DFT results

SevenNet-l3i5 (machine-learned potential) gives Cd$_{2}$ZnTi [P4/mmm] an elastic constant C44 of 33.87 GPa and a Poisson's ratio (Hill average) of 0.357.
PBEsol+DMFT predicts that Au6Ni5 [Immm] has a calculated band gap of 0.0 eV.
r2SCAN+D3(BJ) predicts that Ga$_{4}$Au$_{4}$Se$_{7}$Te [P3m1] has a density of 7.063 g/cm³, a mean distance to the nearest neighbour of 2.490 Å, a lattice constant a of 4.084 Å, a lattice constant c of 28.43 Å and a mean distance from the Au site to its 4 nearest neighbours of 2.454 Å.
r2SCAN+D3(BJ) gives Pt$_{4}$HfTe$_{10}$ [C2/m] (P = 3 GPa) a volume of 25 Å³/atom.
DFT-PBEsol predicts that NbTa$_{2}$N$_{3}$ [P$\bar{6}$] (under biaxial strain of +0.75% in the (0001) plane) has a volume of 11 Å³/atom.
DFT-PBEsol gives ZnCu$_{2}$Hf [P4/mmm] (with the lattice vectors of TiCu$_{2}$Zn) a density of states within about 0.2 eV of the Fermi level of 0.529 states/eV per atom, a mean Fermi velocity of 6.484 10⁵ m/s, a shear modulus (Hill average) of 58.30 GPa, a Young's modulus (Hill average) of 158.7 GPa, an elastic constant C11 of 229.1 GPa and an elastic constant C12 of 160.0 GPa.
DFT-HSE06 predicts that YRu [Pm-3m] has a density of states within about 0.2 eV of the Fermi level of 0.488 states/eV per atom and a mean Fermi velocity of 9.156 10⁵ m/s.
HSE06+D3 gives AgNCO [Cmcm] (P = 2 GPa) (remark: doubtful: it relaxed to a cell whose proportions differ from the given one's by over 8%) a calculated smallest direct gap of 3.546 eV.